DFT results

1. Mg-Sc-Ni compound MgScNi [#63], (001)-oriented surface, 5.7 Å thick layer: r2SCAN+rVV10 surface energy 1.5 J/m2
2. CeCuOS(100) [#129], 7.7 Å thick layer: PBEsol work function 3.0 eV
3. Mn-Fe-Ni compound MnFe2Ni3 [#123]: r2SCAN density of states within about 0.2 eV of the Fermi level 0.545 states/eV per atom, spin polarisation near the Fermi level -39.92 %, largest spin moment on one atom 3.413 μB
4. rubidium manganese bromide (Rb3Mn2Br7) [#139], (001)-oriented surface, 13.6 Å thick layer: HISS (remark: not the ground state) electron affinity 2.2 eV
5. titanium bismuth selenide (TiBiSe2) [#187]: HSE06 theoretical band gap 0.0 eV
6. lanthanum gold arsenide (LaAuAs) [#156]: PBEsol bulk modulus 90 GPa
7. Hg2SSe [I-42d]: PET-OMAD-S (machine-learned potential) elastic constant C44 22.11 GPa, Poisson's ratio (Hill average) 0.380, longitudinal speed of sound in a polycrystal 3.035 km/s, transverse speed of sound in a polycrystal 1.336 km/s, elastic Debye temperature 149.6 K
8. YZr3N4 [Pm-3m], neutral C interstitial, 32-atom cell: HSE06 density of states within about 0.4 eV of the Fermi level 0.209 states/eV per atom
9. Sc-Zr-Zn compound Sc2Zr3Zn2 [#160], (11-20)-oriented surface, 4.8 Å thick layer: r2SCAN+SOC (remark: doubtful: the average over energy may be far from the value at the Fermi level itself, and can even change the other way) density of states within about 0.2 eV of the Fermi level 1.217 states/eV per atom
10. Hf-Ti-Ga compound Hf2TiGa2 [#127]: r2SCAN+D3(BJ)-ATM density of states within about 0.2 eV of the Fermi level 0.466 states/eV per atom, spin polarisation near the Fermi level 12.46 %, largest spin moment on one atom 1.184 μB
11. Hf-Pt-Au compound HfPt2Au, (110) slab, thickness ≈ 12 Å, Ag substituted for the outermost Au: HSE06 theoretical band gap 0.0 eV
12. indium aluminum arsenide (In5Al2As7) [#119], Cd-on-In substitution (site 3 of 3), site fraction 1/10: r2SCAN lattice constant a 4.204 Å, lattice constant c 42.34 Å, mean distance from the doped site to its 4 nearest neighbours 2.650 Å, change in volume per atom -0.068 %